DFT results

compound & system & functional & shortest N–Ru bond length between adsorbate and surface [Å] & nitrogen–hydrogen bond length in the adsorbate [Å] \\
\hline
NH2 adsorbed on Ru(0001) precovered with 1.3 cod per nm² & 1.59 nm² cell, cod: 1,5-cyclooctadiene & rev-vdW-DF2 & 2.11 & 1.02 \\